Calculated properties

r2SCAN meta-GGA run on Sr2AgAu4Sb3 (space group P-4m2), cell parameters taken from Ba2AgAu4Sb3 finished: density of states within about 0.2 eV of the Fermi level = 0.259 states/eV per atom
TM run on BaPdGa3 (space group I4mm) finished: density of states within about 0.2 eV of the Fermi level = 0.467 states/eV per atom
r2SCAN meta-GGA run on YPt3P (space group I4mm) finished: density of states within about 0.2 eV of the Fermi level = 0.358 states/eV per atom, Drude plasma energy (mean over directions) = 3.954 eV, Drude plasma energy (in the basal plane) = 3.965 eV, Drude plasma energy (along c) = 3.934 eV, resistivity times mean free path, ρλ (mean over directions) = 17.63 10⁻¹⁶ Ω m², resistivity times mean free path, ρλ (in the basal plane) = 16.43 10⁻¹⁶ Ω m²
EV93 run on BaFeRhP2 (space group I-4m2), +1% uniaxial strain along [001], other dimensions held finished: density of states within about 0.2 eV of the Fermi level = 0.371 states/eV per atom
r2SCAN meta-GGA run on CaLaPdZn (space group F-43m), cell parameters taken from CaLaPdAu finished: density of states within about 0.2 eV of the Fermi level = 0.688 states/eV per atom, mean Fermi velocity = 4.888 10⁵ m/s, Drude plasma energy (mean over directions) = 4.610 eV, resistivity times mean free path, ρλ (mean over directions) = 12.68 10⁻¹⁶ Ω m²
OFR2 run on Nb3Ru2Cu (space group P4/mmm) finished: density of states within about 0.2 eV of the Fermi level = 0.967 states/eV per atom
DFT-LDA run on Zn3Al (space group P63/mmc) finished: density of states within about 0.2 eV of the Fermi level = 0.292 states/eV per atom
HSEsol run on Sc3Zn2Ga (space group P4/mmm) finished: density of states within about 0.2 eV of the Fermi level = 0.499 states/eV per atom
r²SCAN+rVV10 run on WB2 (space group R-3m) finished: density of states within about 0.2 eV of the Fermi level = 0.118 states/eV per atom
r2SCAN meta-GGA run on Mn3Pd (space group Pm-3m) finished: density of states within about 0.2 eV of the Fermi level = 0.814 states/eV per atom, mean Fermi velocity = 3.584 10⁵ m/s, spin polarisation near the Fermi level = -64.48 %, largest spin moment on one atom = 3.591 μB
DFT (PBEsol) run on W2NbIr (space group Ama2) finished: density of states within about 0.2 eV of the Fermi level = 1.004 states/eV per atom, shear modulus (Hill average) = 130.5 GPa, Young's modulus (Hill average) = 341.8 GPa, Poisson's ratio (Hill average) = 0.310, longitudinal speed of sound in a polycrystal = 5.248 km/s, transverse speed of sound in a polycrystal = 2.755 km/s
optPBE-vdW run on Ti3SSe5 (space group P3m1) finished: density of states within about 0.2 eV of the Fermi level = 0.308 states/eV per atom